Calculated properties

Mo3ReS6Te2 (space group No. 44), -1.5% biaxial strain in the (010) plane
functional: r2SCAN+D3(BJ)
maximum first-shell Re–neighbour separation r_max: 2.402 Å
strain along the (010) plane normal: 0.899 %

Ta4ReTe10 (space group Cm), -1% biaxial strain in the (001) plane
functional: r2SCAN+rVV10
maximum first-shell Re–neighbour separation r_max: 2.720 Å
strain along the (001) plane normal: 0.859 %

Rb3ReO4 (space group Imm2), -1.2% uniaxial strain along [001]
functional: GGA-PBEsol
maximum first-shell Re–neighbour separation r_max: 1.821 Å
avg. transverse strain ε_T: 0.211 %

Mo2VReTe8 (space group No. 44), +1% biaxial strain in the (010) plane
functional: r2SCAN+rVV10
maximum first-shell Re–neighbour separation r_max: 2.701 Å
strain along the (010) plane normal: -0.558 %

W4ReMo3Sn4 (space group No. 38), -1.5% biaxial strain in the (100) plane
functional: r2SCAN meta-GGA
maximum first-shell Re–neighbour separation r_max: 3.173 Å
strain along the (100) plane normal: 0.947 %